DFT results

HSE06 run on β-gallium oxide [C2/m, no. 12], -4.5% biaxial strain parallel to (001) finished: calculated lowest direct band-gap energy E_dir = 4.511 eV; vs experiment: unstrained Ga2O3 (β, monoclinic, C2/m): smallest direct gap 4.76 eV
PET-OMAD-S (machine-learned potential) run on Hf3ZrGe4Sb4 [I4mm, no. 107] finished: ΔHf = -0.59 eV/atom
PBEsol run on ZrAlC [P4/nmm, no. 129] finished: e-ph resistivity at 300 K (I ∥ ab) = 13.85 uOhm cm, ρph(300 K) along c = 23.51 uOhm cm, λep = 0.529, average distance an electron travels between collisions at 300 K = 7.550 nm
r²SCAN run on LaCuSb [P63mc, no. 186], fixed LaPtSb cell finished: density of electronic states g(E) within roughly 0.2 eV on either side of the Fermi level = 0.877 states/eV per atom, orientationally averaged unscreened plasma frequency = 3.240 eV, unscreened plasma energy in the basal plane = 3.367 eV, intraband plasma energy for polarisation parallel to the c axis = 2.971 eV, direction-averaged resistivity scaling figure of merit (ρ0λ) = 15.51 10⁻¹⁶ Ω m², basal-plane resistivity scaling figure of merit (ρ0λ) = 15.76 10⁻¹⁶ Ω m²
PBEsol run on GeSi2C3 [Cm, no. 8], +2% biaxial strain parallel to (001) finished: ΔE vs. the undeformed cell = 11.83 meV per atom, mean in-plane stress σ∥ (positive = tensile) = 8.392 GPa
PBEsol run on InAuZrCl6 [P3m1] finished: highest zone-center phonon frequency of the computed cell = 345.7 cm⁻¹
PBEsol run on Rb3NbO4 [I4/mmm, no. 139] finished: volume per atom = 17.9 A^3/atom
HSE06 run on Mg5O2Te3 [I-4m2] finished: elastic stiffness c13 = 34.86 GPa, elastic stiffness c33 = 108.4 GPa, elastic stiffness c44 = 4.12 GPa, Hill-averaged Poisson ratio = 0.386